DFT results

α-cristobalite SiO2(101) with 4.9 single silanols per nm², band of the bend of OH bonded to Si (the 3rd highest in wavenumber of 3 such; 2 modes per cell) at the reacting site after the step Hf-O-H* + ZrCl4 → Hf-O-ZrCl3* + HCl (earlier: HfCl4 binds at O-H and loses Cl as HCl, then H2O replaces the grafted group's Cl with OH, releasing HCl (three times)), 1.6 nm² cell by r²SCAN+rVV10 (remark: the product may have lower forms; less sure, as it couples to atoms that were held) -> proportion of the band due to the named motion 78 %
H/Si(001)-(2×1) (fully covered apart from the reacting sites), band of the rock of SiH2 bonded to C and Cl (mixed with the antisymmetric Si-C stretch of C bonded to four Si; skeletal bend at Si bonded to C, Cl and two Si; one mode per cell) at the reacting site after the step SiH2Cl2(g) → SiH2Cl* + Cl* (at the two atoms of one dimer (bare Si and bare C)), slab model with a cell area of 2.4 nm² by r²SCAN+rVV10 (remark: the product may have lower forms) -> proportion of the band due to the named motion 40 %
bare Ru(0001), band of the skeletal bend at N bonded to two C and two Ru (mixed with the antisymmetric Ru-N stretch of N bonded to two C and two Ru; skeletal bend at Ru bonded to N and 9 Ru; the 2nd highest in wavenumber of 3 such; one mode per cell) at the reacting site before the step NMe2* + H* → HNMe2 (earlier: HNMe2 dissociates at a bond to H), 1.0 nm² cell by r²SCAN+rVV10 -> proportion of the band due to the named motion 37 %
hydroxylated α-Al2O3(0001) slab bearing 15.3 bridging OH per square nanometer of surface, band of the antisymmetric deformation of CH3 bonded to O (mixed with the antisymmetric deformation of CH3 bonded to C; 2 modes per cell) at the reacting site after the step O-H* + Hf(MeCp)2Me(OMe) → O-Hf(MeCp)2(OMe)* + CH4, slab model with a cell area of 1.4 nm² by r²SCAN+rVV10 (remark: the product may have lower forms) -> proportion of the band due to the named motion 57 %
(0001) surface of β-Si3N4 bearing 6.0 NH2 and 6.0 NH per square nanometer, band of the antisymmetric deformation of CH3 bonded to N (4 modes per cell) at the reacting site after the step N-H* + SiMe2(NMe2)2 → N-SiMe2(NMe2)* + HNMe2, slab model with a cell area of 1.5 nm² by r²SCAN+rVV10 (remark: the product may have lower forms) -> proportion of the band due to the named motion 77 %
hydroxylated (-111) surface of monoclinic HfO2 with 2.3 terminal OH/nm² and 2.3 bridging OH/nm², band of the bend of OH bonded to Hf (one mode per cell) at the reacting site before the step O-H* + SiMe2(NMe2)2 → O-SiMe2(NMe2)* + HNMe2, slab model with a cell area of 1.3 nm² by r²SCAN+rVV10 -> proportion of the band due to the named motion 78 %
bare AlN(10-10), band of the Mo-Cl stretch of Cl bonded to Mo (mixed with the motion of the slab's own bonds; one mode per cell) at the reacting site after the step MoO2Cl2 → MoO2Cl* + Cl*, slab model with a cell area of 0.9 nm² by r²SCAN+rVV10 (remark: the product may have lower forms; less sure, as it couples to atoms that were held) -> proportion of the band due to the named motion 52 %
Cu(111) with no preadsorbed species, band of the skeletal bend at CH bonded to two C (mixed with the bend of CH bonded to two C and Cu; C-C stretch of CH bonded to two C; the 2nd highest in wavenumber of 5 such; one mode per cell) at the reacting site after the step aniline → NHPh* + H* (aniline dissociates at a bond to H), slab model with a cell area of 0.9 nm² by r²SCAN+rVV10 (remark: the product may have lower forms) -> proportion of the band due to the named motion 22 %
Mo(110) with no preadsorbed species, band of the wag of CH2 bonded to C and S (mixed with the rock of CH3 bonded to C; one mode per cell) at the reacting site after the step EtSH → SEt* + H* (EtSH dissociates at a bond to H), slab model with a cell area of 1.1 nm² by r²SCAN+rVV10 (remark: the product may have lower forms) -> proportion of the band due to the named motion 69 %
GaN(0001) with OH and H2O coadsorbed in a 3:1 ratio and occupying all top-layer Ga sites, band of the torsion of OH2 bonded to Ga (mixed with the bend of OH bonded to Ga; the highest in wavenumber of 3 such; one mode per cell), slab model with a cell area of 1.0 nm² by r²SCAN+rVV10 (remark: the slab has an unscreened polarization field) -> proportion of the band due to the named motion 67 %
otherwise H-saturated Ge(110) surface, band of the twist of SiH2 bonded to Ge and Si (mixed with the rock of SiH3 bonded to Si; one mode per cell) at the reacting site after the step Si2H6(g) → Si2H5* + H* (at two bonded surface atoms (bare Ge and bare Ge)), slab model with a cell area of 1.4 nm² by r²SCAN+rVV10 (remark: the product may have lower forms) -> proportion of the band due to the named motion 74 %
Ta2O5 (amorphous, surface OH: 4.7 nm⁻²), band of the bend of OH bonded to Ta (mixed with the Ta-O stretch of OH bonded to Ta; the 3rd highest in wavenumber of 3 such; one mode per cell), slab model with a cell area of 1.3 nm² by r²SCAN+rVV10 (remark: one small patch, and a learned potential made the glass; less sure, as it couples to atoms that were held) -> proportion of the band due to the named motion 61 %
Co(0001) with no preadsorbed species, band of the wag of CH2 bonded to C and S (mixed with the rock of CH3 bonded to C; one mode per cell) at the reacting site after the step EtSH → SEt* + H* (EtSH dissociates at a bond to H), slab model with a cell area of 0.8 nm² by r²SCAN+rVV10 (remark: the product may have lower forms) -> proportion of the band due to the named motion 74 %